Computed values

r2SCAN meta-GGA run on HfCoGa2 (I4mm) finished: heat of formation = -0.48 eV/atom
r2SCAN meta-GGA run on Tb2Hf2O5S2 (I4/mmm) finished: splitting of the top two valence bands = 0.00 eV
r²SCAN+rVV10 run on CsRbY2S4 (P-6m2) finished: V/N = 27.8 Å³ per atom
r²SCAN + SOC run on η-Mn3N2 finished: anisotropy constant K = -1.68 MJ/m³, anisotropy energy E_ani = -0.18 meV per magnetic atom
r2SCAN meta-GGA run on Ni2IrPdSi2 (P4mm) finished: resistivity × MFP, worst axis = 19.1 ×10⁻¹⁶ Ω m²
r²SCAN+rVV10 shifted to the HSE06 gap run on NpO2(CO3) (Imm2) finished: refractive index along the a axis at 589 nm = 1.86, nb(589 nm) = 1.87, refractive index nc at 589 nm = 1.76
r2SCAN meta-GGA run on SrCa2MgAg4 (R-3m) finished: orbital-resolved DOS at EF for Sr 4d (eV⁻¹ per Sr atom) = 0.85, orbital-resolved DOS at EF for Ca 3d (eV⁻¹ per Ca atom) = 0.62, orbital-resolved DOS at EF for Ag 4d (eV⁻¹ per Ag atom) = 0.027
r2SCAN meta-GGA run on Sr2MgF6 (P21/c) finished: Pugh's ratio B/G = 1.80, longitudinal elastic wave velocity (vl) = 4.41 km s⁻¹, transverse sound velocity = 2.49 km s⁻¹, average sound velocity = 2.77 km s⁻¹, ΘD = 337 K, minimum lattice thermal conductivity = 0.87 W/(m·K)